Simulation summary

When CrBiTe2 in R-3m is calculated with HSE06, the density of states within about 0.4 eV of the Fermi energy is 0.229 states/eV per atom and the highest spin magnetic moment among all atomic sites is 3.210 Bohr magnetons.

We ran PBEsol+D3(BJ) on Cu$_3$AsSe$_4$ in Pmm2 and found that its density of states within about 0.4 eV of the Fermi energy is 0.553 states/eV per atom.

We ran PBEsol on Cu4AlInS6 in Cm (+1% uniaxial strain along [001]) and found that its density of states within about 0.4 eV of the Fermi energy is 0.496 states/eV per atom, its energy relative to the unstrained structure is 0.450 meV per atom and its uniaxial stress σ (positive in tension) is 0.767 GPa.

We ran PBEsol on TaNbAu8Ag2 in P4/mmm (+1.5% uniaxial strain along [001], other dimensions held) and found that its density of states within about 0.4 eV of the Fermi energy is 0.465 states/eV per atom and its uniaxial stress σ (positive in tension) is 2.755 GPa.

We ran r2SCAN on BaSr$_2$CaMg$_4$Co$_4$Ge$_8$ in I4/mmm and found that its density of states within about 0.4 eV of the Fermi energy is 0.570 states/eV per atom.

When triclinic Mg4TeSeS10 in P-1 (at a pressure of 2 GPa) is calculated with HSE06, the density of states within about 0.4 eV of the Fermi energy is 0.132 states/eV per atom.

We ran r2SCAN on Pt7Ir in Fm-3m and found that its density of states within about 0.4 eV of the Fermi energy is 1.388 states/eV per atom.

We ran HSE06 on Ag$_2$NiAu$_9$ in C2/m and found that its density of states within about 0.4 eV of the Fermi energy is 0.292 states/eV per atom.